Calculated properties

r²SCAN+rVV10 predicts that Hf2Zr3N4 (space group P-3m1) has an E_form of -1.81 eV per atom.
r2SCAN meta-GGA predicts that holmium gallium oxide (Ho3GaO6) (space group Cmc2_1, No. 36) has an E_form of -3.48 eV per atom.
r2SCAN meta-GGA gives Be32Se31Cl (space group P-43m, No. 215) an E_form of -0.91 eV per atom.
DFT (PBEsol) gives yttrium iron silicide (YFe2Si2) (space group I4/mmm, No. 139) an E_form of -0.75 eV per atom.
HSE06 hybrid DFT gives ordered Mg0.2Zn0.8O (space group P3m1, No. 156) an E_form of -1.78 eV per atom.
r2SCAN meta-GGA gives calcium aluminum germanide (CaAlGe2) (space group P-3m1, No. 164) an E_form of -0.50 eV per atom.
r2SCAN meta-GGA predicts that Bi12In3WO28 (space group P1) has an E_form of -1.40 eV per atom.
r2SCAN meta-GGA gives PdAsSe (space group P213) an E_form of -0.39 eV per atom.
r²SCAN+rVV10 predicts that yttrium aluminum nitride (Y6Al2N) (space group Fm-3m, No. 225) has an E_form of -0.64 eV per atom.
r²SCAN+rVV10 predicts that scandium indium nitride (Sc4In2N) (space group Cmmm, No. 65) has an E_form of -1.03 eV per atom.
rev-vdW-DF2 gives joséite-A (Bi4TeS2) an E_form of -0.20 eV per atom.
In the lab, P2S3 (phase not stated) shows a formation enthalpy of -19.2 kcal/mol, or -0.167 eV/atom (298 K). r²SCAN+rVV10 gives P4S6 (space group P21/m) an E_form of -0.16 eV per atom.
r²SCAN+rVV10 predicts that the Pu-Ni-Ga compound PuNi2Ga (space group Pmma, No. 51) has an E_form of -0.42 eV per atom.
r2SCAN meta-GGA gives VTc (space group Pm-3m) an E_form of -0.45 eV per atom.
r2SCAN meta-GGA predicts that AuSi15C16 (space group I-43m, No. 217) has an E_form of -0.10 eV per atom.
r2SCAN meta-GGA predicts that KHf2(AsO4)3 (space group R-3c, No. 167) has an E_form of -2.31 eV per atom.